Simulation summary

PtIrBa<sub>6</sub> [R-3, #148]; PBEsol; bulk modulus: 16 GPa
Cu<sub>5</sub>PtPd [Cm, #8]; OFR2; calculated band gap: 0.00 eV
Sc2AlInN4 [Pm]; PBEsol; volume: 13.5 Å³ per atom
BaMg4In8 [C2/m], neutral In-on-Mg antisite (site 1 of 2), 26-atom cell, from the pure elements; PET-OMAD-S (machine-learned potential) (remark: doubtful); defect formation energy: 0.38 eV
Al<sub>2</sub>GaInP<sub>4</sub> [I-42m, #121], neutral phosphorus-site vacancy, 40-atom supercell; HSE06; calculated widest gap near the Fermi level: 1.563 eV; calculated gap between filled and empty levels: 0.000 eV
V<sub>5</sub>Se<sub>4</sub> [I4/m, #87]; HSE06; density of states within about 0.4 eV of the Fermi level: 0.446 states/eV per atom
Pd<sub>4</sub>Mo(10-11) slab [R-3m, #166], slab thickness = 9.5 Å; EAM (force field); surface energy: 1.76 J/m²
Ru<sub>6</sub>WTa<sub>5</sub> [Immm, #71]; HSE06; calculated band gap: 0.00 eV
Zn<sub>4</sub>Cu<sub>5</sub>Ag(101) slab [P4/mmm, #123], slab thickness = 11.4 Å; HSE12s; calculated band gap: 0.00 eV
Ag<sub>4</sub>Pd<sub>3</sub>(100) slab [Immm, #71], slab thickness = 7.0 Å; EAM (force field); surface energy: 1.36 J/m²
Ti6CuTe2 [P-62m]; PBEsol; density of states within about 0.2 eV of the Fermi level: 0.709 states/eV per atom; shear modulus (Hill average): 63.80 GPa; Young's modulus (Hill average): 164.2 GPa; elastic constant C11: 224.1 GPa; elastic constant C12: 100.8 GPa; elastic constant C13: 80.38 GPa
LaRhSn2 [Cmcm], (001) surface, 4.6 Å film; HSE12; calculated band gap: 0.00 eV
Ta3W4Cr [P4/mmm], Mn substituting for Cr, 1 in 4; PBEsol; density of states within about 0.4 eV of the Fermi level: 0.554 states/eV per atom
In<sub>4</sub>SrBaO<sub>8</sub> [Pm, #6]; rSCAN; volume: 15.3 Å³ per atom
CsBr<sub>3</sub> [Pnma, #62], selenium incorporated on the bromine sublattice (4-fold site), substitution level 1/24; LDA; net spin moment of the cell: 1 μB; largest spin moment on one atom: 0.448 μB
Ir<sub>3</sub>MgSr<sub>2</sub>Sb<sub>4</sub> [P-4m2, #115]; r²SCAN+SOC; density of states within about 0.4 eV of the Fermi level: 0.485 states/eV per atom
ZrVS4 [Pc]; PBEsol; bulk modulus: 86 GPa
CuIr<sub>2</sub>Mg<sub>3</sub> [Cmmm, #65]; mBEEF; density of states within about 0.2 eV of the Fermi level: 0.232 states/eV per atom
monoclinic Ga<sub>2</sub>Se<sub>3</sub>, molybdenum incorporated on the gallium sublattice (site 1 of 2), substitution level 1/12; r²SCAN; net spin moment of the cell: 1 μB; largest spin moment on one atom: 0.672 μB
PtHf<sub>6</sub>Te<sub>2</sub>(10-10) slab [P-62m, #189], slab thickness = 13.2 Å; r²SCAN; mean distance to the nearest neighbour: 2.817 Å; distance between the film's outermost nuclei: 11.44 Å; shortest distance between two atoms: 2.607 Å
Ag<sub>2</sub>TeI<sub>6</sub> [R-3, #148]; rVV10; hole mass (harmonic mean over directions): 0.896 m_e; shear modulus (Hill average): 8.16 GPa; Young's modulus (Hill average): 21.73 GPa; elastic constant C11: 36.47 GPa; elastic constant C12: 17.48 GPa; elastic constant C13: 15.10 GPa
Al<sub>3</sub>Cu<sub>12</sub>Ge [Im-3m, #229]; r²SCAN; density: 7.838 g/cm³; mean distance to the nearest neighbour: 2.572 Å; lattice constant a: 7.295 Å; mean distance from Ge to its 12 nearest neighbours: 2.587 Å; mean distance from Al to its 12 nearest neighbours: 2.576 Å
CoRhMgSi(110) slab [F-43m, #216], slab thickness = 6.2 Å; vdW-DF3-opt2 (remark: doubtful: it includes the strain energy of another functional's geometry); surface energy: 1.65 J/m²
Cu2InSn [Pmmn], (100) surface, 4.1 Å film; r²SCAN; mean distance to the nearest neighbour: 2.587 Å; distance between the film's outermost nuclei: 2.247 Å; shortest distance between two atoms: 2.510 Å
SrPtZn [P-62m], (10-10) surface, 18.8 Å film; r²SCAN; mean distance to the nearest neighbour: 2.809 Å; distance between the film's outermost nuclei: 18.05 Å; shortest distance between two atoms: 2.630 Å
Hf2V3Rh [R-3m], neutral V-on-Hf antisite, 24-atom cell; MS0; density of states within about 0.4 eV of the Fermi level: 0.859 states/eV per atom
Ni<sub>5</sub>Fe(010) slab [Cmmm, #65], slab thickness = 5.2 Å; r²SCAN; net moment: 1.17 μB per atom
Pd<sub>2</sub>CaPAs [I4mm, #107], tin incorporated on the arsenic sublattice, substitution level 1/9; MS1 (remark: doubtful: it includes the strain energy of another functional's geometry); substitution energy: 0.31 eV
CrAl4, (101) film, about 12 Å thick ({215} on the underlying tetragonal axes), with Au for the outermost Al; vdW-DF; net moment: 0.35 μB per atom
Sn<sub>6</sub>Ni<sub>3</sub>CoY [Cm, #8]; PBEsol; density of states within about 0.4 eV of the Fermi level: 0.579 states/eV per atom; energy of mixing from YCo4Sn6 and YNi4Sn6 in the I-42m structure: 3.564 meV/atom
W<sub>6</sub>Si<sub>3</sub>C<sub>2</sub>N [P2, #3]; r²SCAN; bulk modulus: 266 GPa
AlGa<sub>4</sub>Cu [I4/mcm, #140], indium incorporated on the gallium sublattice, In doping level: 12.5%; OFR2; density of states within about 0.4 eV of the Fermi level: 0.317 states/eV per atom